DFT results

CeAgGe (cerium silver germanide), (112̄0) slab, ≈9 Å thick, Ce → Nd substitution at the outermost Ce sites
functional: PBEsol
remark: doubtful
net magnetic moment μ: 0.67 μB/atom

(110)-oriented intermetallic ScFeAl₂ surface (P4/mmm), 8.3 Å thick film
functional: HSE06
net magnetic moment μ: 0.76 μB/atom

AgFeO₂ (silver iron oxide), (001) slab, ~10 Å thick, indexed on the ordered crystal's axes, outermost Ag replaced by Cu
functional: HISS
net magnetic moment μ: 1.00 μB/atom

TiCo₆Si₆ (titanium cobalt silicide) (P6/mmm), (101̄1) facet, 3.6 Å thick film
functional: r2SCAN
net magnetic moment μ: 0.68 μB/atom

Zr₂CoNiGe₂ (zirconium cobalt nickel germanide) (P4̄m2)
functional: r2SCAN
net magnetic moment μ: 0.23 μB/atom

intermetallic Co₅NiAl₆ (Immm)
functional: HSE06
net magnetic moment μ: 0.32 μB/atom

NbCo2Ga (Fm-3m)
functional: PBEsol
net magnetic moment μ: 0.50 μB/atom
measured: saturation moment per atom 0.347 μB (L2_1)

(100)-oriented intermetallic U₂Pt₂In surface (P4₂/mnm), 7.4 Å thick film
functional: PBEsol
remark: doubtful
net magnetic moment μ: 0.48 μB/atom